hybrid DFT (HSE06) predicts that N on O's site next to interstitial H in hexagonal La2O3 (space group P-3m1) (charge +1, spin 1/2, on the O site with 6 La at a mean 2.73 Å, about C1 symmetry, nucleus: H with 1 N at 1.03 Å and 3 La at 2.47 to 2.52 Å, part of the defect, 1.03 Å from the atom with the most spin) (remark: this charge is never the stable one) has a principal ¹H hyperfine value (smallest in size) of 3.90 MHz, a principal ¹H hyperfine value (middle in size) of -51.1 MHz and a principal ¹H hyperfine value (largest in size) of -96.3 MHz.